{"compound": "lanthanum yttrium nickel oxide (LaY3Ni4O10)", "space_group": "Pm", "method": "r²SCAN", "energy of formation [eV per atom]": -2.6}
{"compound": "YRhAu2", "space_group": "I-4m2", "system": "(100) surface, 6.2 Å film", "method": "HSE06", "density of states within about 0.2 eV of the Fermi level [states/eV per atom]": 0.413}